compound, case, theory, remark, result
amorphous form of Ga2O3, "O atom (bonded to 3 Ga; 2.76 Å from the defect) at an O vacancy holding two H (charge +2; as one H on metal and a hydroxyl; the missing O was bonded to 3 Ga; nearest metals Ga at 1.9 Å, Ga at 2.3 Å, Ga at 2.5 Å, Ga at 2.7 Å and Ga at 2.9 Å)", r2SCAN, "not checked against measurements; a learned potential made the glass; without the cell's charged background, about 0.2 eV higher per unit of positive charge; with the core hole its sign may differ", "O 1s binding energy shift without final-state effects, relative to the O average in the defect-free film 0.48 eV; O 1s BE shift (initial state only, same atom, defective minus pristine) 0.01 eV"
reaction 1/2 [Cu(iPr-amd)]2(g) + 1/2 [Al(N(CH3)2)3]2(g) → Cu(s) + Al(N(CH3)2)2(iPr-amd)(g) + CH3NCH2(g) + 1/2 H2(g), "iPr-amd: N,N'-diisopropylacetamidinate", r²SCAN+rVV10//rev-vdW-DF2, "this method missed its lab check, putting depositions too far uphill", "reaction energy (electronic) 0.54 eV; free energy change of the reaction at 200 °C, 1 bar of each gas -0.99 eV; free energy change of the reaction at 300 °C, 1 bar of each gas -1.26 eV; free energy change of the reaction at 400 °C, 1 bar of each gas -1.54 eV"